Within r2SCAN with a full core hole, an O atom (neighbours Zn at 1.96 Å (which has 4 O), Zn at 2.01 Å (5 O), In at 2.09 Å (5 O), In at 2.52 Å (6 O)) in amorphous In-Zn-O with In:Zn = 2:1 (pristine structure from quench run 2, 1 eV line broadening, absolute energy scale set by the measured peak of ZnO) (remark: such values missed their lab check; a learned potential made the glass) is found to have an onset of the O K-edge absorption (where the cross-section reaches 0.25 Mb) of 531.59 eV, a centroid of the O K-edge absorption (over 528 to 548 eV) of 538.21 eV, a peak energy of the O K-edge absorption (1st of 2 peaks) of 534.9 eV and a peak energy of the O K-edge absorption (2nd of 2 peaks) of 536.2 eV.

Within r2SCAN with a full core hole, an O atom (neighbours Ga at 1.91 Å (which has 3 O), Zn at 2.00 Å (4 O), Zn at 2.00 Å (4 O), Zn at 2.17 Å (4 O); 2.48 Å from the defect) at an O vacancy (charge 0; the missing O was bonded to 1 Ga and 3 Zn; nearest metals Ga at 1.4 Å, Zn at 1.7 Å, Zn at 2.0 Å, Zn at 2.3 Å and Zn at 3.4 Å) in amorphous Ga-Zn-O with Ga:Zn = 1:5 (1 eV broadening applied, energy calibrant: measured ZnO peak) (remark: such values missed their lab check; a learned potential made the glass) is found to have an onset of the O K-edge absorption (where the cross-section reaches 0.25 Mb) of 532.21 eV, a centroid of the O K-edge absorption (over 528 to 548 eV) of 538.50 eV, a peak energy of the O K-edge absorption (1st of 2 peaks) of 535.3 eV and a peak energy of the O K-edge absorption (2nd of 2 peaks) of 539.4 eV.

An O atom (neighbours Zn at 2.03 Å (which has 5 O), In at 2.14 Å (6 O), Zn at 2.15 Å (4 O), In at 2.19 Å (5 O)) in amorphous In-Zn-O with In:Zn = 1:2 (pristine structure from quench run 4, 1 eV line broadening, absolute energy scale set by the measured peak of ZnO) was studied in r2SCAN with half a core hole (remark: such values missed their lab check; a learned potential made the glass), where its onset of the O K-edge absorption (where the cross-section reaches 0.25 Mb) equals 531.32 eV, its centroid of the O K-edge absorption (over 528 to 548 eV) equals 538.52 eV, its peak energy of the O K-edge absorption (1st of 3 peaks) equals 533.6 eV, its peak energy of the O K-edge absorption (2nd of 3 peaks) equals 535.0 eV and its peak energy of the O K-edge absorption (3rd of 3 peaks) equals 539.3 eV.

An O atom (neighbours Zn at 1.96 Å (which has 4 O), In at 2.09 Å (5 O), In at 2.13 Å (6 O), In at 2.40 Å (6 O)) in non-crystalline In–Ga–Zn oxide with [In]:[Ga]:[Zn] = 2:1:3 (pristine structure from quench run 6, 1 eV line broadening, absolute energy scale set by the measured peak of ZnO) was studied in r2SCAN with half a core hole (remark: such values missed their lab check; a learned potential made the glass), where its onset of the O K-edge absorption (where the cross-section reaches 0.25 Mb) equals 531.48 eV, its centroid of the O K-edge absorption (over 528 to 548 eV) equals 538.59 eV, its peak energy of the O K-edge absorption (1st of 3 peaks) equals 532.9 eV, its peak energy of the O K-edge absorption (2nd of 3 peaks) equals 536.4 eV and its peak energy of the O K-edge absorption (3rd of 3 peaks) equals 546.9 eV.

An O atom (neighbours Ga at 1.89 Å (which has 4 O), Ga at 1.91 Å (4 O), Ga at 1.92 Å (4 O), Zn at 2.41 Å (4 O)) in amorphous Ga-Zn-O with Ga:Zn = 2:1 (pristine structure from quench run 7, 1 eV line broadening, absolute energy scale set by the measured peak of ZnO) was studied in r2SCAN with a full core hole (remark: such values missed their lab check; a learned potential made the glass), where its onset of the O K-edge absorption (where the cross-section reaches 0.25 Mb) equals 533.50 eV, its centroid of the O K-edge absorption (over 528 to 548 eV) equals 538.55 eV, its peak energy of the O K-edge absorption (1st of 2 peaks) equals 535.7 eV and its peak energy of the O K-edge absorption (2nd of 2 peaks) equals 538.1 eV.

A random O atom in InGaZnO4 in a low-density amorphous state at 5.53 g/cm³ (no defects introduced) was studied in LAK with a full core hole on r2SCAN geometries (remark: such values missed their lab check; a learned potential made the glass), where its onset of the O K-edge absorption (where the cross-section reaches 0.25 Mb, with 1 eV broadening, calibrated to ZnO's measured peak, mean over the 10 sites where it's bonded to 1 In, 1 Ga and 1 Zn) equals 531.73 eV, its onset of the O K-edge absorption (where the cross-section reaches 0.25 Mb, with 1 eV broadening, calibrated to ZnO's measured peak, mean over the 4 sites where it's bonded to 1 In, 1 Ga and 2 Zn) equals 532.36 eV, its centroid of the O K-edge absorption (over 528 to 548 eV, with 1 eV broadening, calibrated to ZnO's measured peak, mean over 64 sites) equals 538.50 eV, its centroid of the O K-edge absorption (over 528 to 548 eV, with 1 eV broadening, calibrated to ZnO's measured peak, lowest of 64 sites) equals 538.01 eV, its centroid of the O K-edge absorption (over 528 to 548 eV, with 1 eV broadening, calibrated to ZnO's measured peak, highest of 64 sites) equals 538.98 eV and its scatter (1σ) of the centroid of the O K-edge absorption (over 64 sites) equals 0.21 eV.

An O atom (of a hydroxyl; neighbours Ga at 1.88 Å (which has 4 O), Ga at 1.91 Å (5 O); H at 0.984 Å; 0.98 Å from the defect) at interstitial H (charge +1; as a hydroxyl; nearest metals Ga at 2.6 Å, Ga at 2.6 Å, Ga at 2.7 Å, Ga at 3.1 Å and In at 3.3 Å) in amorphous In-Ga-O with In:Ga = 1:2 (1 eV broadening applied, energy calibrant: measured ZnO peak) was studied in LAK with a full core hole on r2SCAN geometries (remark: such values missed their lab check; a learned potential made the glass; includes a lasting rearrangement of the glass), where its onset of the O K-edge absorption (where the cross-section reaches 0.25 Mb) equals 534.44 eV, its centroid of the O K-edge absorption (over 528 to 548 eV) equals 539.69 eV and its peak energy of the O K-edge absorption (the only peak) equals 537.1 eV.

Within LAK with a full core hole on r2SCAN geometries, an O atom (neighbours Ga at 1.87 Å (which has 4 O), Zn at 1.93 Å (4 O), Zn at 2.00 Å (5 O), Zn at 2.01 Å (4 O)) in amorphous Ga-Zn-O with Ga:Zn = 1:2 (pristine structure from quench run 2, 1 eV line broadening, absolute energy scale set by the measured peak of ZnO) (remark: such values missed their lab check; a learned potential made the glass) is found to have an onset of the O K-edge absorption (where the cross-section reaches 0.25 Mb) of 532.80 eV, a centroid of the O K-edge absorption (over 528 to 548 eV) of 538.80 eV, a peak energy of the O K-edge absorption (1st of 2 peaks) of 534.6 eV and a peak energy of the O K-edge absorption (2nd of 2 peaks) of 537.3 eV.

Within r2SCAN with a full core hole, an O atom (neighbours Ga at 1.86 Å (which has 4 O), Ga at 1.87 Å (4 O), Zn at 1.99 Å (4 O)) in amorphous Ga-Zn-O with Ga:Zn = 1:1 (defect-free melt-quenched model 8, after rearrangement to a lower-energy configuration, 1 eV broadening, energies calibrated against the measured peak of ZnO) (remark: such values missed their lab check; a learned potential made the glass) is found to have an onset of the O K-edge absorption (where the cross-section reaches 0.25 Mb) of 532.68 eV, a centroid of the O K-edge absorption (over 528 to 548 eV) of 538.79 eV, a peak energy of the O K-edge absorption (1st of 4 peaks) of 534.3 eV, a peak energy of the O K-edge absorption (2nd of 4 peaks) of 537.1 eV, a peak energy of the O K-edge absorption (3rd of 4 peaks) of 538.3 eV and a peak energy of the O K-edge absorption (4th of 4 peaks) of 547.0 eV.

The mean spectrum of 56 random O atoms in non-crystalline In–Ga–Zn oxide with [In]:[Ga]:[Zn] = 4:1:1 (pristine, broadened by 1 eV, energies aligned to the experimental peak of ZnO) was studied in LAK with a full core hole on r2SCAN geometries (remark: such values missed their lab check; a learned potential made the glass), where its onset of the O K-edge absorption (where the cross-section reaches 0.25 Mb) equals 531.66 eV, its centroid of the O K-edge absorption (over 528 to 548 eV) equals 538.31 eV and its peak energy of the O K-edge absorption (the only peak) equals 533.8 eV.

An O atom (neighbours Zn at 2.01 Å (which has 3 O), In at 2.05 Å (6 O), Zn at 2.09 Å (4 O), In at 2.18 Å (6 O); 2.76 Å from the defect) at an O vacancy (charge 0; the missing O was bonded to 1 In and 2 Zn; nearest metals Zn at 1.6 Å, Zn at 1.6 Å, In at 1.8 Å, In at 3.1 Å and In at 3.6 Å) in amorphous In-Zn-O with In:Zn = 5:1 (1 eV broadening applied, energy calibrant: measured ZnO peak) was studied in LAK with a full core hole on r2SCAN geometries (remark: such values missed their lab check; a learned potential made the glass), where its onset of the O K-edge absorption (where the cross-section reaches 0.25 Mb) equals 531.64 eV, its centroid of the O K-edge absorption (over 528 to 548 eV) equals 538.45 eV, its peak energy of the O K-edge absorption (1st of 2 peaks) equals 533.2 eV and its peak energy of the O K-edge absorption (2nd of 2 peaks) equals 538.1 eV.

An O atom (neighbours Ga at 1.82 Å (which has 4 O), Ga at 1.84 Å (4 O), Zn at 2.00 Å (4 O)) in amorphous Ga-Zn oxide (Ga:Zn = 5:1) (defect-free, quenched sample 7, 1 eV broadening, energy scale calibrated to ZnO's measured peak) was studied in LAK with a full core hole on r2SCAN geometries (remark: such values missed their lab check; a learned potential made the glass), where its onset of the O K-edge absorption (where the cross-section reaches 0.25 Mb) equals 532.84 eV, its centroid of the O K-edge absorption (over 528 to 548 eV) equals 538.58 eV, its peak energy of the O K-edge absorption (1st of 2 peaks) equals 535.2 eV and its peak energy of the O K-edge absorption (2nd of 2 peaks) equals 539.2 eV.

Within LAK with a full core hole on r2SCAN geometries, an O atom (neighbours In at 2.09 Å (which has 6 O), In at 2.12 Å (6 O), In at 2.16 Å (6 O)) in amorphous In-Ga-O with In:Ga = 2:1 (pristine structure from quench run 3, 1 eV line broadening, absolute energy scale set by the measured peak of ZnO) (remark: such values missed their lab check; a learned potential made the glass) is found to have an onset of the O K-edge absorption (where the cross-section reaches 0.25 Mb) of 531.18 eV, a centroid of the O K-edge absorption (over 528 to 548 eV) of 538.29 eV, a peak energy of the O K-edge absorption (1st of 2 peaks) of 533.0 eV and a peak energy of the O K-edge absorption (2nd of 2 peaks) of 538.9 eV.

An O atom (neighbours Ga at 1.81 Å (which has 4 O), In at 2.07 Å (6 O), In at 2.14 Å (6 O)) in amorphous In-Ga-Zn oxide (In:Ga:Zn = 3:1:2) (defect-free, quenched sample 6, 1 eV broadening, energy scale calibrated to ZnO's measured peak) was studied in LAK with a full core hole on r2SCAN geometries (remark: such values missed their lab check; a learned potential made the glass), where its onset of the O K-edge absorption (where the cross-section reaches 0.25 Mb) equals 532.04 eV, its centroid of the O K-edge absorption (over 528 to 548 eV) equals 538.65 eV, its peak energy of the O K-edge absorption (1st of 3 peaks) equals 534.0 eV, its peak energy of the O K-edge absorption (2nd of 3 peaks) equals 535.7 eV and its peak energy of the O K-edge absorption (3rd of 3 peaks) equals 540.0 eV.

Within LAK with a full core hole on r2SCAN geometries, an O atom (neighbours Ga at 1.85 Å (which has 4 O), In at 2.12 Å (5 O), In at 2.25 Å (6 O)) in amorphous In-Ga-Zn oxide (In:Ga:Zn = 3:2:1) (defect-free, quenched sample 8, 1 eV broadening, energy scale calibrated to ZnO's measured peak) (remark: such values missed their lab check; a learned potential made the glass) is found to have an onset of the O K-edge absorption (where the cross-section reaches 0.25 Mb) of 531.69 eV, a centroid of the O K-edge absorption (over 528 to 548 eV) of 538.04 eV, a peak energy of the O K-edge absorption (1st of 4 peaks) of 533.9 eV, a peak energy of the O K-edge absorption (2nd of 4 peaks) of 536.1 eV, a peak energy of the O K-edge absorption (3rd of 4 peaks) of 538.6 eV and a peak energy of the O K-edge absorption (4th of 4 peaks) of 544.7 eV.

Within r2SCAN with half a core hole, an O atom (neighbours Ga at 1.81 Å (which has 4 O), Zn at 1.87 Å (3 O), In at 2.08 Å (5 O); 2.71 Å from the defect) at an O vacancy (charge 0; the missing O was bonded to 1 In, 1 Ga and 1 Zn; nearest metals Ga at 1.7 Å, In at 1.8 Å, Zn at 1.9 Å, Ga at 3.7 Å and In at 4.0 Å) in amorphous In-Ga-Zn oxide (In:Ga:Zn = 1:2:1) (1 eV broadening, energy scale calibrated to ZnO's measured peak) (remark: such values missed their lab check; a learned potential made the glass) is found to have an onset of the O K-edge absorption (where the cross-section reaches 0.25 Mb) of 532.02 eV, a centroid of the O K-edge absorption (over 528 to 548 eV) of 539.19 eV, a peak energy of the O K-edge absorption (1st of 4 peaks) of 533.5 eV, a peak energy of the O K-edge absorption (2nd of 4 peaks) of 536.4 eV, a peak energy of the O K-edge absorption (3rd of 4 peaks) of 540.3 eV and a peak energy of the O K-edge absorption (4th of 4 peaks) of 543.7 eV.

Within r2SCAN with half a core hole, an O atom (neighbours Ga at 1.86 Å (which has 5 O), Ga at 1.87 Å (5 O), Ga at 1.94 Å (5 O); 2.64 Å from the defect) at an O vacancy (charge 0; the missing O was bonded to 1 In, 1 Ga and 1 Zn; nearest metals In at 2.3 Å, Zn at 2.3 Å, Ga at 2.6 Å, Ga at 2.6 Å and Zn at 3.2 Å) in non-crystalline In–Ga–Zn oxide with [In]:[Ga]:[Zn] = 1:4:1 (1 eV broadening applied, energy calibrant: measured ZnO peak) (remark: such values missed their lab check; a learned potential made the glass; it may ionize in a larger cell; includes a lasting rearrangement of the glass) is found to have an onset of the O K-edge absorption (where the cross-section reaches 0.25 Mb) of 532.53 eV, a centroid of the O K-edge absorption (over 528 to 548 eV) of 540.02 eV, a peak energy of the O K-edge absorption (1st of 3 peaks) of 534.2 eV, a peak energy of the O K-edge absorption (2nd of 3 peaks) of 536.7 eV and a peak energy of the O K-edge absorption (3rd of 3 peaks) of 542.4 eV.

Within r2SCAN with half a core hole, an O atom (of a hydroxyl; neighbours In at 2.18 Å (which has 6 O), In at 2.19 Å (6 O); H at 0.970 Å; 0.97 Å from the defect) at interstitial H (charge +1; as a hydroxyl; nearest metals In at 2.7 Å, In at 2.8 Å, Zn at 2.9 Å, Zn at 2.9 Å and Ga at 3.1 Å) in non-crystalline In–Ga–Zn oxide with [In]:[Ga]:[Zn] = 1:1:2 (1 eV broadening applied, energy calibrant: measured ZnO peak) (remark: such values missed their lab check; a learned potential made the glass) is found to have an onset of the O K-edge absorption (where the cross-section reaches 0.25 Mb) of 533.07 eV, a centroid of the O K-edge absorption (over 528 to 548 eV) of 539.72 eV, a peak energy of the O K-edge absorption (1st of 3 peaks) of 534.5 eV, a peak energy of the O K-edge absorption (2nd of 3 peaks) of 538.2 eV and a peak energy of the O K-edge absorption (3rd of 3 peaks) of 545.1 eV.

Within r2SCAN with a full core hole, the mean spectrum of 8 random O atoms in amorphous In-Ga-Zn oxide (In:Ga:Zn = 2:3:1) (defect-free, quenched sample 8, 1 eV broadening, energy scale calibrated to ZnO's measured peak) (remark: such values missed their lab check; a learned potential made the glass) is found to have an onset of the O K-edge absorption (where the cross-section reaches 0.25 Mb) of 532.38 eV, a centroid of the O K-edge absorption (over 528 to 548 eV) of 538.63 eV and a peak energy of the O K-edge absorption (the only peak) of 534.6 eV.

An O atom (neighbours Zn at 2.01 Å (which has 4 O), Ga at 2.17 Å (5 O), In at 2.18 Å (6 O), In at 2.27 Å (6 O)) in amorphous In-Ga-Zn oxide (In:Ga:Zn = 2:1:2) (defect-free, quenched sample 5, 1 eV broadening, energy scale calibrated to ZnO's measured peak) was studied in r2SCAN with half a core hole (remark: such values missed their lab check; a learned potential made the glass), where its onset of the O K-edge absorption (where the cross-section reaches 0.25 Mb) equals 531.65 eV, its centroid of the O K-edge absorption (over 528 to 548 eV) equals 538.19 eV, its peak energy of the O K-edge absorption (1st of 3 peaks) equals 534.5 eV, its peak energy of the O K-edge absorption (2nd of 3 peaks) equals 536.2 eV and its peak energy of the O K-edge absorption (3rd of 3 peaks) equals 538.8 eV.

An O atom (neighbours Ga at 1.85 Å (which has 4 O), In at 2.07 Å (6 O), In at 2.14 Å (6 O)) in amorphous In-Ga-Zn oxide (In:Ga:Zn = 3:1:1) (defect-free, quenched sample 5, 1 eV broadening, energy scale calibrated to ZnO's measured peak) was studied in r2SCAN with half a core hole (remark: such values missed their lab check; a learned potential made the glass), where its onset of the O K-edge absorption (where the cross-section reaches 0.25 Mb) equals 531.84 eV, its centroid of the O K-edge absorption (over 528 to 548 eV) equals 538.57 eV, its peak energy of the O K-edge absorption (1st of 2 peaks) equals 534.8 eV and its peak energy of the O K-edge absorption (2nd of 2 peaks) equals 538.3 eV.

Within r2SCAN with half a core hole, an O atom (of a hydroxyl; neighbours Ga at 2.02 Å (which has 5 O), Ga at 2.15 Å (5 O), In at 2.32 Å (6 O); H at 0.991 Å; 0.99 Å from the defect) at interstitial H (charge +1; as a hydroxyl; nearest metals Ga at 2.5 Å, Ga at 2.6 Å, In at 2.8 Å, Ga at 2.8 Å and Ga at 2.8 Å) in amorphous In-Ga oxide (In:Ga = 1:5) (1 eV broadening, energy scale calibrated to ZnO's measured peak) (remark: such values missed their lab check; a learned potential made the glass; includes a lasting rearrangement of the glass) is found to have an onset of the O K-edge absorption (where the cross-section reaches 0.25 Mb) of 533.67 eV, a centroid of the O K-edge absorption (over 528 to 548 eV) of 540.38 eV, a peak energy of the O K-edge absorption (1st of 2 peaks) of 536.4 eV and a peak energy of the O K-edge absorption (2nd of 2 peaks) of 541.2 eV.

An O atom (neighbours Ga at 1.92 Å (which has 4 O), Ga at 1.99 Å (4 O), Ga at 2.07 Å (5 O), Zn at 2.16 Å (4 O)) in non-crystalline In–Ga–Zn oxide with [In]:[Ga]:[Zn] = 1:3:2 (pristine structure from quench run 5, 1 eV line broadening, absolute energy scale set by the measured peak of ZnO) was studied in LAK with a full core hole on r2SCAN geometries (remark: such values missed their lab check; a learned potential made the glass), where its onset of the O K-edge absorption (where the cross-section reaches 0.25 Mb) equals 532.82 eV, its centroid of the O K-edge absorption (over 528 to 548 eV) equals 538.40 eV, its peak energy of the O K-edge absorption (1st of 2 peaks) equals 534.5 eV and its peak energy of the O K-edge absorption (2nd of 2 peaks) equals 537.3 eV.

An O atom (neighbours Ga at 1.87 Å (which has 4 O), Zn at 1.96 Å (4 O), Zn at 2.03 Å (4 O), Zn at 2.04 Å (4 O)) in amorphous In-Ga-Zn oxide (In:Ga:Zn = 1:3:6) (defect-free, quenched sample 7, 1 eV broadening, energy scale calibrated to ZnO's measured peak) was studied in r2SCAN with a full core hole (remark: such values missed their lab check; a learned potential made the glass), where its onset of the O K-edge absorption (where the cross-section reaches 0.25 Mb) equals 532.50 eV, its centroid of the O K-edge absorption (over 528 to 548 eV) equals 538.91 eV, its peak energy of the O K-edge absorption (1st of 3 peaks) equals 534.5 eV, its peak energy of the O K-edge absorption (2nd of 3 peaks) equals 537.6 eV and its peak energy of the O K-edge absorption (3rd of 3 peaks) equals 544.0 eV.

Within r2SCAN with a full core hole, the mean spectrum of 8 random O atoms in amorphous In-Zn oxide (In:Zn = 1:5) (defect-free, quenched sample 6, 1 eV broadening, energy scale calibrated to ZnO's measured peak) (remark: such values missed their lab check; a learned potential made the glass) is found to have an onset of the O K-edge absorption (where the cross-section reaches 0.25 Mb) of 531.56 eV, a centroid of the O K-edge absorption (over 528 to 548 eV) of 538.59 eV, a peak energy of the O K-edge absorption (1st of 2 peaks) of 534.1 eV and a peak energy of the O K-edge absorption (2nd of 2 peaks) of 538.0 eV.

An O atom (of a hydroxyl; neighbours Ga at 1.86 Å (which has 4 O), Ga at 1.95 Å (5 O); H at 1.009 Å; 1.01 Å from the defect) at interstitial H (charge +1; as a hydroxyl; nearest metals Ga at 2.4 Å, Ga at 2.4 Å, Ga at 2.6 Å, Ga at 2.7 Å and Ga at 3.4 Å) in amorphous Ga2O3 (1 eV broadening, energy scale calibrated to ZnO's measured peak) was studied in r2SCAN with half a core hole (remark: such values missed their lab check; a learned potential made the glass), where its onset of the O K-edge absorption (where the cross-section reaches 0.25 Mb) equals 533.95 eV, its centroid of the O K-edge absorption (over 528 to 548 eV) equals 540.38 eV, its peak energy of the O K-edge absorption (1st of 3 peaks) equals 537.4 eV, its peak energy of the O K-edge absorption (2nd of 3 peaks) equals 539.9 eV and its peak energy of the O K-edge absorption (3rd of 3 peaks) equals 542.3 eV.

An O atom (neighbours In at 2.12 Å (which has 5 O), In at 2.19 Å (6 O), In at 2.20 Å (6 O), In at 2.24 Å (6 O)) in non-crystalline In–Ga–Zn oxide with [In]:[Ga]:[Zn] = 2:1:1 (pristine structure from quench run 8, 1 eV line broadening, absolute energy scale set by the measured peak of ZnO) was studied in LAK with a full core hole on r2SCAN geometries (remark: such values missed their lab check; a learned potential made the glass), where its onset of the O K-edge absorption (where the cross-section reaches 0.25 Mb) equals 531.98 eV, its centroid of the O K-edge absorption (over 528 to 548 eV) equals 538.08 eV, its peak energy of the O K-edge absorption (1st of 2 peaks) equals 533.5 eV and its peak energy of the O K-edge absorption (2nd of 2 peaks) equals 537.6 eV.

Within r2SCAN with a full core hole, an O atom (neighbours Ga at 1.88 Å (which has 4 O), Zn at 2.00 Å (4 O), In at 2.21 Å (6 O), Zn at 2.35 Å (4 O)) in non-crystalline In–Ga–Zn oxide with [In]:[Ga]:[Zn] = 1:1:4 (pristine structure from quench run 6, 1 eV line broadening, absolute energy scale set by the measured peak of ZnO) (remark: such values missed their lab check; a learned potential made the glass) is found to have an onset of the O K-edge absorption (where the cross-section reaches 0.25 Mb) of 532.17 eV, a centroid of the O K-edge absorption (over 528 to 548 eV) of 538.50 eV, a peak energy of the O K-edge absorption (1st of 3 peaks) of 533.9 eV, a peak energy of the O K-edge absorption (2nd of 3 peaks) of 538.3 eV and a peak energy of the O K-edge absorption (3rd of 3 peaks) of 544.6 eV.